First-principles data

the complex formed by SnCl4 and SiH3N(CH3)2 in the gas phase before they exchange ligands to produce Sn(N(CH3)2)Cl3 and SiH3Cl (singlet) was studied in PBE0-D3(BJ)//ωB97X-D3(BJ) (remark: not checked against measurements), where its enthalpy at 298 K relative to the separated reactants equals -44.6 kJ/mol.